First-principles data

C16SrTa8Ti7 (space group P-1, #2)
functional: r²SCAN
volume: 11 Å³/atom

BaO8P2Pt (space group C2/m, #12)
functional: r²SCAN+rVV10
calculated band gap: 2.1 eV

SrMo6Te6 (space group P-6)
functional: r²SCAN
energy of formation: -0.5 eV/atom

C3N6Sm2 (space group R-3c, #167)
functional: r²SCAN+rVV10
energy of formation: -0.9 eV/atom

AlGa2Rh5 (space group Pbam, #55)
functional: r²SCAN, from the Fermi surface
mean plasma frequency: 2.78 eV

Bi2MoO6 (space group Aea2), Cr on Bi's site
functional: the study of a defect (r²SCAN, against HSE06's band edges)
defect's formation energy in mid-gap, under the growth that favours it: 1.17 eV

Ti4CH3 (space group R-3m, #166), (0001) surface
functional: RPBE
remark: on the Ti side of (0001), next to Ti
barrier to splitting adsorbed N2 in RPBE: 0.62 eV
energy of N2's fragments side by side in RPBE: -5.38 eV
transition-state energy for splitting N2 in RPBE: -2.66 eV

Nd2PdRu3 (space group R-3m, #166)
functional: r²SCAN
energy of formation: -0.3 eV/atom

dihafnium nitride (space group P-3m1, #164)
functional: r²SCAN+rVV10
density: 13.36 g/cm³
cohesive energy: 7.48 eV/atom
states at Fermi level: 0.72 per eV per atom

Sc2HfN (space group Immm)
functional: r²SCAN
energy of formation: -1.0 eV/atom

N3ScY2 (space group C2/m, #12)
functional: HSE06
calculated band gap: 1.0 eV

Sc2Se4Zn spinel
functional: an optimally tuned hybrid (PBE-based, with a spin-orbit correction)
calculated excess of the least direct gap over the band gap, by the optimally tuned hybrid: 0.00 eV

Al3Co (space group C2/m, #12), interstitial helium atom
functional: r²SCAN
binding energy of one added He atom: -1.93 eV
volume that one added He atom takes up: 4.2 Å³
change of the cell's net moment with one He atom added: 0.00 μB

CaNiGe2 (space group Cmcm), (110) surface
functional: r²SCAN
adsorption energy of H by r2SCAN: -0.064 eV
adsorption energy of CO by r2SCAN: -1.26 eV
adsorption energy of H less that of CO by r2SCAN: 1.20 eV

cubic spinel zinc indate, start: HSE06
functional: G0W0@HSE06 with spin-orbit coupling
calculated band gap: 3.7 eV

Al24Ga7N32Tl (space group Cm, #8)
functional: r²SCANh
volume: 11 Å³/atom

CdPd4Pt4 (space group I4/mmm, #139), (411) surface
functional: r²SCAN
work function: 5.1 eV

B1 scandium monoantimonide
functional: r²SCAN
net moment: 0.0 μB/atom

CrB-type AlZr, (010) surface
functional: r²SCAN
work function: 3.1 eV

CaV3O6 (space group P42/nmc)
functional: r²SCAN
resistivity times mean free path: 49.1 10⁻¹⁶ Ω m²
resistivity times mean free path, along the best axis: 37.3 10⁻¹⁶ Ω m²
resistivity times mean free path, along the worst axis: 133.7 10⁻¹⁶ Ω m²
spin polarisation of the current, negative for the minority spin: 100 %

CuNdSb2 (space group P4/nmm, #129)
functional: r²SCAN
shear modulus: 32 GPa
Young's modulus: 84 GPa

CrMg24Te32Zn7 (space group P-42m, #111)
functional: r²SCAN+rVV10
density: 4.18 g/cm³
energy above competing phases: 29 meV/atom
cohesive energy: 3.05 eV/atom

Bi3Nd5 (space group P63/mcm, #193)
functional: r²SCAN
density: 8.71 g/cm³
energy above competing phases: -13 meV/atom
states at Fermi level: 0.83 per eV per atom

BCu8Ga7O16 (space group P1, #1), (110) surface
functional: r²SCAN
remark: may be polar
surface energy: 0.9 J/m2